Simulation summary

Task: estimate the r²SCAN+rVV10 result for a polar o-phase (Pca21) HfO2 (101) film with 8 layers of metal ions and vacuum on both sides (polar axis along c, 1 O per surface replaced by 2 Cl each, per 36 Å² cell) (remark: not checked against measurements; it may have no barrier to the lower form; only metastable).
Answer: mean d(M–O_3c) at the P⁺ surface 2.06 Å and avg. Bader charge of O (CN = 3, +P surface) -1.31 e

Q: What does r²SCAN+rVV10 give for an unsupported w-ZnO(0001) film (P6_3mc, 6 cation layers) (2×2 cell (36 Å²), adsorbed ion pairs at 4 per cell, F⁻ on the positive face, H⁺ on the negative face) (remark: not checked against measurements; the relaxation didn't fully converge; without spin, though a triplet is lower in r2SCAN+rVV10)?
A: The average M–O_3c bond length on the negative polar face is 1.97 Å, the average net Bader charge of O with 3 cation neighbors at the P− surface is -1.26 e, the average cation–OH bond length for 3-fold coordinated OH on the negative polar surface is 2.10 Å, the mean Bader charge of μ_3-OH on the face at the negative end of the polarization is -0.66 e and the mean Bader charge of H2O bound to no cations (at the polarization's negative face) is -0.04 e.

Task: estimate the r²SCAN+rVV10 result for a free-standing ZrO2 slab (parent phase: tetragonal P42/nmc, orientation: (100), cation layers: 8) (hkl for a 3.6 × 3.6 × 5.2 Å cell, 3 O_ads (peroxo) per 37 Å² cell per side) (remark: not checked against measurements; it may have no barrier to the lower form; only metastable).
Answer: mean d(M–O_3c) on the higher-E_vac face 2.09 Å, avg. O Bader charge (bound to 3 cations, higher-E_vac face) -1.30 e, mean bond length of peroxide O bound to 1 cation (at the face with the higher vacuum level) 2.04 Å, mean Bader charge of peroxide O bound to 1 cation (at the face with the higher vacuum level) -0.54 e, mean bond length of peroxide O bound to 3 cations (at the face with the higher vacuum level) 2.24 Å and mean Bader charge of peroxide O bound to 3 cations (at the face with the higher vacuum level) -0.79 e